| Crystal | Symmetry | Case | Theory | Single-atom (Einstein) wavenumber (stiffest axis, with all other atoms held) [cm-1] | Single-atom (Einstein) wavenumber (middle axis, with all other atoms held) [cm-1] | Single-atom (Einstein) wavenumber (softest axis, with all other atoms held) [cm-1] |
|---|---|---|---|---|---|---|
| tetragonal HfSiO4 | I4_1/amd, no. 141 | Si_Hf-B_Si pair, charge -2, Cs symmetry, atom: the defect's B, with 4 O as neighbours | r2SCAN | 856 | 823 | 640 |
| wurtzite BeO | - | F_O-B_Be pair, charge 0, C1 symmetry, atom: the defect's F, with 3 Be as neighbours | r2SCAN | 429 | 396 | 368 |